Calculated properties

thermal ALD of iridium on (111)-oriented iridium by sequential exposure to Ir(C2H4)2(acetylacetonate) and (CH3)2NNH2, doses: 10 Pa for 2 s then 100 Pa for 10 s, with 5 s purges, acac: acetylacetonate; a mean-field microkinetic model on optB88-vdW//rev-vdW-DF2 (worse than guessing on published processes) (remark: this model missed its lab check; the model has no sink for the precursor's carbon, so any that stays limits growth; no growth of Ir, with solid C favoured; that may be false, as this functional puts deposition too far uphill); net Ir loading per cycle at T = 200 °C 0.00 atoms/nm²